With LAK, we obtain for Ag4AlGa3O8 in R-3m (remark: doubtful: it includes the strain energy of another functional's geometry) an energy of mixing from AgGaO2 and AgAlO2 in the R-3m structure of 5.376 meV/atom.

With LDA, we obtain for BaSrZrRuO6 in Cm (remark: doubtful) a volume of 12.9 Å³ per atom.

Calculations on As substituting for S (site 2 of 2) in Zr3S2Se4 in R3 (1 in 8) with PET-MAD-S 1.6+D3(BJ) (machine-learned potential) yield a substitution energy of 2.48 eV.

With PBEsol, we obtain for the (100) surface of GeSiO4 in C2/m (13.1 Å film) a mean distance to the nearest neighbour of 1.789 Å, a distance between the film's outermost nuclei of 11.89 Å and a shortest distance between two atoms of 1.679 Å.

Calculations on the (0 0 1) face of FeB-type MnB (t_film = 4.1 Å) with r2SCAN (remark: doubtful) yield a work function of 4.47 eV.

With PBEsol, we obtain for the (1 0 0) face of SnBi in I-4m2 (t_film = 15.5 Å) a density of states within about 0.2 eV of the Fermi level of 0.510 states/eV per atom.

With PBEsol, we obtain for the (11-20) face of ordered Sc0.5Al0.5N in P3m1 (t_film = 6.7 Å) a surface energy of 1.61 J/m².

Calculations on SiGe3As4O2 in P1 with mBJ yield a mean electron effective mass of 0.33 electron masses.

Calculations on the (0001) face of Pt2Ni in P-3m1 (t_film = 12.9 Å) with LDA yield a net magnetic moment of 0.46 μB per atom.

With PBE, we obtain for the (1 0 0) face of Ni3Fe in Pmmn (t_film = 8.1 Å) a density of states within about 0.2 eV of the Fermi level of 1.095 states/eV per atom, a spin polarisation near the Fermi level of -67.00 % and a largest spin moment on one atom of 2.940 μB.

With TPSS, we obtain for an isolated sheet of Hf2ZrS2Se4 in Cm (2 layers thick) a calculated band gap of 0.75 eV.

Calculations on In2SiGeO7 in Cm with PBEsol yield a calculated band gap of 2.46 eV.

With r2SCAN, we obtain for YNi2B2C in I4/mmm a density of states within about 0.4 eV of the Fermi level of 0.389 states/eV per atom.

Calculations on Ga5AlSb3P3 in Cm with PET-MAD-S 1.6 (machine-learned potential) yield a bulk modulus of 62 GPa.

With SevenNet-l3i5 (machine-learned potential), we obtain for HgZn2O3 in Cm a shear modulus (Hill average) of 23.17 GPa, a Young's modulus (Hill average) of 64.46 GPa, a highest zone-centre vibration of the computed cell of 533.2 cm⁻¹, a Poisson's ratio (Hill average) of 0.391, a longitudinal speed of sound in a polycrystal of 4.192 km/s and a transverse speed of sound in a polycrystal of 1.774 km/s.

Calculations on an isolated sheet of CdI2-type MgBr2 (4 layers thick) with PET-OMat-S+D3(BJ) (machine-learned potential) yield a cleavage energy of 0.22 J/m².